| formula | space group | theory | remark | heat of formation [eV atom⁻¹] |
|---|---|---|---|---|
| La2Zn2SiGe | C2/m | rev-vdW-DF2 | doubtful: it includes the strain energy of another functional's geometry | -0.69 |